{"formula": "Pb2Bi2STe4", "sg": "R3m", "xc": "rVV10", "bulk elastic modulus [GPa]": 33}
{"formula": "Mg3GaN", "sg": "Pm-3m", "xc": "LDA", "bulk elastic modulus [GPa]": 80}
{"formula": "Mo2PtNi", "sg": "Pmm2", "xc": "PBEsol", "bulk elastic modulus [GPa]": 284}
{"formula": "Al5PAs2Sb2", "sg": "Imm2", "xc": "PBEsol", "bulk elastic modulus [GPa]": 66}
{"formula": "Cs3Ag2Br", "sg": "P4/mmm", "xc": "rev-vdW-DF2", "bulk elastic modulus [GPa]": 11}
{"formula": "ZrVAl2", "sg": "P4/mmm", "xc": "MACE-MPA-0 (machine-learned potential)", "bulk elastic modulus [GPa]": 111}
{"formula": "NiPd3Ag", "sg": "C2/c", "xc": "EAM (force field)", "bulk elastic modulus [GPa]": 168}
{"formula": "In3Al2AsSb4", "sg": "R3m", "xc": "PET-OMAD-S (machine-learned potential)", "bulk elastic modulus [GPa]": 46}
{"formula": "MgPb3S2Se2", "sg": "Pmm2", "xc": "PET-OMAD-S (machine-learned potential)", "bulk elastic modulus [GPa]": 54}
{"formula": "Ca2La4Sn2CN", "sg": "I4/mmm", "xc": "PBEsol", "bulk elastic modulus [GPa]": 68}
{"formula": "Ca3Ag2Ga", "sg": "P4/mmm", "xc": "MACE-MPA-0 (machine-learned potential)", "bulk elastic modulus [GPa]": 33}
{"formula": "Cs2POF5", "sg": "I4mm", "xc": "SevenNet-l3i5 (machine-learned potential)", "bulk elastic modulus [GPa]": 16}
{"formula": "CsRbNaAlH6", "sg": "F-43m", "xc": "PBEsol", "bulk elastic modulus [GPa]": 27}
{"formula": "BaMg4Ge2Si", "sg": "P4/mmm", "xc": "PBEsol", "bulk elastic modulus [GPa]": 52}
{"formula": "Fe3CoNi", "sg": "Cmcm", "xc": "PET-OMat-S (machine-learned potential)", "bulk elastic modulus [GPa]": 166}
{"formula": "TaWMo2C4", "sg": "P3m1", "xc": "PBEsol", "bulk elastic modulus [GPa]": 364}
{"formula": "TaMo5", "sg": "C2/m", "xc": "PET-MAD-S 1.6 (machine-learned potential)", "bulk elastic modulus [GPa]": 177}
{"formula": "B6NP5", "sg": "P3m1", "xc": "PBEsol", "bulk elastic modulus [GPa]": 181}
{"formula": "SrGeF", "sg": "R-3m", "xc": "SevenNet-0+D3(BJ) (machine-learned potential)", "bulk elastic modulus [GPa]": 43}
{"formula": "SrCdOTe", "sg": "P63mc", "xc": "SevenNet-l3i5 (machine-learned potential)", "bulk elastic modulus [GPa]": 42}
{"formula": "Zn2GaBiO6", "sg": "R3", "xc": "PBEsol", "bulk elastic modulus [GPa]": 172}
{"formula": "BaSrInGaAl2", "sg": "Imm2", "xc": "PET-OMat-S (machine-learned potential)", "bulk elastic modulus [GPa]": 30}
{"formula": "MnIr2Al3", "sg": "P4/mmm", "xc": "PET-OMat-S (machine-learned potential)", "bulk elastic modulus [GPa]": 166}
{"formula": "Rb3LaF6", "sg": "C2/m", "xc": "PBEsol", "bulk elastic modulus [GPa]": 27}
{"formula": "CsLi2P", "sg": "R-3m", "xc": "PET-MAD-S 1.6 (machine-learned potential)", "bulk elastic modulus [GPa]": 22}
{"formula": "Sr5TeS3Se", "sg": "Cm", "xc": "r2SCAN", "bulk elastic modulus [GPa]": 46}
{"formula": "InNbO4", "sg": "C2/m", "xc": "r2SCAN", "bulk elastic modulus [GPa]": 166, "experimental value": "InNbO4 (wolframite, P2/c): bulk modulus = 179 GPa"}
{"formula": "SrIrRhB2", "sg": "I-4m2", "xc": "MACE-MPA-0 (machine-learned potential)", "bulk elastic modulus [GPa]": 96}
{"formula": "TaTiMo2Si4", "sg": "Pm", "xc": "PBEsol", "bulk elastic modulus [GPa]": 204}
{"formula": "Ga3AlSbAs3", "sg": "Pmm2", "xc": "GFN1-xTB (tight binding)", "bulk elastic modulus [GPa]": 59}
{"formula": "Sr3MoO6", "sg": "C2/m", "xc": "PBEsol", "bulk elastic modulus [GPa]": 112}
{"formula": "IrPdAl4", "sg": "C2/m", "xc": "PBEsol", "bulk elastic modulus [GPa]": 157}